Simulation summary

DFT (LDA) run on N (P6_3/mmc, hexagonal), P = 1 GPa finished: electron effective mass = 1.35 m_e
r2SCAN+SOC run on La2Fe2CoPtB4 (C222, orthorhombic), uniaxial [001] strain of +1.5% finished: calculated electronic band gap = 0.00 eV
N12 run on MoMnIr6 (P-6m2, hexagonal) (remark: not the ground state; doubtful: it includes the strain energy of another functional's geometry) finished: ΔHf = -0.23 eV/atom
rev-vdW-DF2 run on C3H9ClPb (P2_1/m, monoclinic), P = 4 GPa finished: calculated electronic band gap = 4.02 eV